First-principles data

amorphous SiO2 with 4.1 OH per nm², carrying the product of O-H* + Mo(C6H6)2 → O-Mo(C6H6)(C6H6·H)*, reaction Mo(C6H6)(C6H6·H)* + H2 → MoH(C6H6)(C6H6·H)* + H* (with that H on an atom that held the fragment, and then MoC12H14 leaves to the gas), 1.45 nm² supercell, gas pressure 10 Pa / transition-state theory on optB88-vdW//r²SCAN+rVV10 (remark: not checked against measurements; one patch of a glass that a learned potential made; the precursor's own reaction is doubtful; the slab has a lower form; with estimated vibrations) / E_a for desorption of the gaseous product (Arrhenius, 250 °C) 1.52 eV / log10 of the first-order rate constant for desorption of the gaseous product in s⁻¹ at 250 °C 4.6